When the reaction Al(EtCp)Cl2* → AlCl2* + (EtCp)* on Al-terminated Ni2Al3(10-11) is calculated with rev-vdW-DF2 (remark: this method puts whole depositions too far uphill), the reaction energy (each species adsorbed separately) is -0.31 eV.
When 2-atom Rh cluster on clean Ge(100), p(2×2) asymmetric-dimer reconstruction (lowest-energy structure found, surface reactions included) is calculated with rev-vdW-DF2 (remark: the same calculation in r2SCAN+rVV10 missed its lab check; an atom lies within the surface; the lowest form lies wholly beneath the top layer; it reacts with the surface, and a lower structure may well be missing), the binding energy per atom against isolated adatoms (positive if bound) is -0.39 eV and the energy per atom relative to the bulk metal is -0.03 eV.